DFT results

r2SCAN meta-GGA predicts that WS2 [#164] (remark: doubtful: it includes the strain energy of another functional's geometry) has an energy relative to the trigonal prismatic (2H) structure of 327.6 meV/atom.